Calculated properties

Task: estimate the RPBE ΔSCF on r2SCAN+rVV10 geometries result for a surface Co atom (bonded to 9 Co, and to C and W of the adsorbate; 0.1 Å above the adsorbate-free surface's top heavy atom; one of 2 alike) beside intact adsorbed W(CO)6 on bare Co(0001) slab (adsorbed at an areal density of 1.19/nm²) (remark: its lab check passed, but had no case like this; its calibration, in a metal, may not carry over; at best metastable, as a reacted form is lower; about the mean of a spin-split line).
Answer: core-level Co 2p3/2 binding energy (from the Fermi level, calibrated to one measured line) 778.41 eV